Calculated properties

Formula, Space group, System, Theory, Remark, Result
"vacancy-compensated In-doped Pca2₁ ZrO₂, In on 6.25% of cation sites and vacancies on 1.56% of O sites", -, "Zr₃₀In₂O₆₃ SQS (one configuration), (001) film strained biaxially by -2%, collective polarization reversal with role reversal of polar and spacer layers", r²SCAN+rVV10, this method missed its lab check; real films switch at far lower fields, "homogeneous-switching coercive field from the path's steepest slope, forward 8.3 MV/cm; intrinsic coercive field from the maximum slope of the switching path, backward 7.5 MV/cm"
a-Ga-Zn-O (cation ratio Ga:Zn = 1:2), -, "O atom (bonded to 2 Ga and 1 Zn at 1.84 to 1.94 Å), quenched structure 4, no defects", r2SCAN meta-GGA, such values missed their lab check; a learned potential made the glass, nuclear quadrupole coupling constant C_Q of ¹⁷O 5.57 MHz; asymmetry parameter of the nuclear quadrupole interaction 0.15
W, Im-3m, "randomly placed In atoms on W sites, 12.0 per 100 lattice sites", LDA on PBEsol geometries, -, density of states at the Fermi level 0.48 states/(eV atom)
a-InGaZnO (In:Ga:Zn = 2:1:1), -, "O atom (bonded to 1 In, 1 Ga and 1 Zn at 1.83 to 2.19 Å), quenched structure 8, no defects", r2SCAN meta-GGA, "such values missed their lab check; a learned potential made the glass; the sign means little, as η is near 1", nuclear quadrupole coupling constant C_Q of ¹⁷O 3.46 MHz; asymmetry parameter of the nuclear quadrupole interaction 0.94